crystal & method & remark & result \\
\hline
zirconia (210) (polar orthorhombic hafnia type)/nickel (111) interface & r2SCAN+rVV10 & - & spacing 1.64 Å \\
1T-PdTe$_{2}$ (0001)/rhombohedral RbErS$_{2}$ (0001) junction & r2SCAN+rVV10 & this method failed a lab check: work of separation & work of separation 0.38 J/m² \\
interface between ScIn$_{3}$ and gallium nitride (000$\bar{1}$) & DFT-r2SCAN & - & interface energy 0.33 J/m² \\
single-layer tin selenide contacted by Ti$_{3}$C$_{2}$Cl$_{2}$ & r2SCAN+rVV10 with HSE06 band edges & this method failed a lab check: a barrier's change between two contacts, against spectra & electron barrier 1.27 eV; hole barrier 0.275 eV \\
carbon (001) (diamond type)/nickel monoaluminide (110) interface & r2SCAN+rVV10 & - & spacing 1.79 Å \\
orthorhombic calcium bromide (100)/triclinic HZO (110) [baddeleyite (110)] junction & r2SCAN+rVV10 & - & work of separation 0.94 J/m²; shortest distance across 2.22 Å; interface dipole 1.88 eV \\
tetragonal AlInP$_{2}$ (100) [zincblende (110)] with a cubic gallium phosphide (110) overlayer, fit 3 & r2SCAN+rVV10 with HSE06 band edges & this method missed its lab check & valence offset (film less substrate) 0.18 eV; conduction offset (film less substrate) 0.20 eV \\
SiO$_{0.8}$N$_{0.8}$/gallium nitride & r2SCAN with hybrid band edges & a learned potential made the glass & hole barrier 0.06 eV \\
cubic gallium antimonide (110)/chalcopyrite silver aluminum telluride (110) junction, fit 3 & r2SCAN+rVV10 & - & work of separation 0.50 J/m²; shortest distance across 2.45 Å; interface dipole -0.03 eV \\
zircon-structured hafnium silicate (100)/lead (001) interface & r2SCAN+rVV10 & this method failed a lab check: a work of adhesion's change between two substrates & work of separation 0.41 J/m²; work of adhesion (at most twice the metal's surface energy) 0.41 J/m²; contact angle 96 degrees \\
kagome CoSn (10$\bar{1}$0)/hexagonal tungsten carbide (11$\bar{2}$0) junction & r2SCAN+rVV10 & - & work of separation 3.58 J/m²; shortest distance across 2.04 Å; contact potential -0.41 eV \\
hexagonal silicon nitride (10$\bar{1}$0) with an orthorhombic SrSn (001) overlayer & r2SCAN+rVV10 with HSE06 band edges & this method failed a lab check: a barrier's change between two metals on one substrate & electron barrier 3.41 eV; hole barrier 2.38 eV \\
cubic strontium oxide (100)/hexagonal BaAgSb (10$\bar{1}$0) junction & r2SCAN+rVV10 & - & work of separation 0.45 J/m²; shortest distance across 2.26 Å; interface dipole -1.23 eV \\
Im-3m V(110) on F-43m LiAlGe(110) & r2SCAN+rVV10 & this method failed a lab check: work of separation & work of separation 3.31 J/m² \\
orthorhombic gadolinium aluminate (110) with a fcc gold (111) overlayer & r2SCAN+rVV10 with HSE06 band edges & this method failed a lab check: a barrier's change between two metals on one substrate; 4f levels left out & electron barrier 3.39 eV; hole barrier 3.44 eV \\
interface between zirconium monosilicide and germanium (110) & r2SCAN with HSE06 band edges & - & electron barrier 0.46 eV; hole barrier 0.19 eV \\